Computed values

compound  space group  case  method  remark  surface energy per unit area [J/m²]
(10-10) InAl<sub>2</sub>P<sub>2</sub>As surface  P6<sub>3</sub>mc, no. 186  6.9 Å film  PET-OMat-S (machine-learned potential)  -  0.54
(110) Cu<sub>2</sub>HgSiSe<sub>2</sub>Te<sub>2</sub> surface  Fmm2, no. 42  11.8 Å film  DFT (LDA)  doubtful: it includes the strain energy of another functional's geometry  0.75
(100) strontium lanthanum gallate surface  I4mm, no. 107  9.6 Å film  DFT-HSE06  -  1.12
(11-20) Ta<sub>4</sub>ZnGaC<sub>2</sub> surface  P-6m2, no. 187  4.6 Å film  DFT-HSE06  doubtful: it includes the strain energy of another functional's geometry  2.77
CaYTeSe  R3m  (11-20) surface, 6.3 Å film  r2SCAN+rVV10  doubtful: it includes the strain energy of another functional's geometry  0.94
(110) TiWB<sub>2</sub> surface  Amm2, no. 38  5.5 Å film  MS-B86bl  doubtful: it includes the strain energy of another functional's geometry  3.32
(100) CaCu<sub>2</sub>Al<sub>2</sub> surface  P4/nmm, no. 129  8.3 Å film  DFT-HSE06  doubtful: it includes the strain energy of another functional's geometry  1.03
B20 NiSi  P213  (001) surface, 4.5 Å film  MACE-MPA-0 (machine-learned potential)  -  1.18
(11-20) Nb<sub>2</sub>Mo<sub>3</sub> surface  R-3m, no. 166  9.0 Å film  DFT-PBEsol  -  2.87
(100) Ti<sub>2</sub>TaNi<sub>2</sub>Al<sub>5</sub> surface  P4/mbm, no. 127  12.9 Å film  DFT-r2SCAN  -  1.73
Ta7Mo  I4/mmm  (100) surface, 9.2 Å film  EAM (force field)  -  2.03
(11-20) BaOsF<sub>6</sub> surface  R-3, no. 148  3.7 Å film  HISS  doubtful: it includes the strain energy of another functional's geometry  0.20